Simulation summary

According to LAK on r2SCAN geometries, an In atom (bonded to 6 O; 3.37 Å from the defect) at an O vacancy (charge +2; the missing O was bonded to 1 In, 1 Ga and 1 Zn; nearest metals In at 2.1 Å, Ga at 2.3 Å, Zn at 2.4 Å, In at 3.0 Å and In at 3.4 Å) in a-InGaZnO$_4$ (remark: such values missed their lab check, which had only other elements; a learned potential made the glass) has a nuclear quadrupole interaction constant C_Q(¹¹⁵In) of -205 MHz.